Simulation summary

Task: estimate the DFT-r2SCAN result for monoclinic FrAu2CuSe2 [C2/m].
Answer: minimum first-shell coordination distance d_min of Fr 3.722 Å and longest Fr bond length in the first coordination shell 4.606 Å